Simulation summary

wurtzite ZnO (space group P63mc), Pd_Zn, charge 0, spin 1, about Cs symmetry, nucleus: Zn with 4 O at 1.97 to 1.98 Å, 3.2 Å from the atom with the most spin / PBEsol on HSE06 geometries / CQ(⁶⁷Zn): 3.43 MHz / Voronoi atomic spin population ρ: 0.005 electrons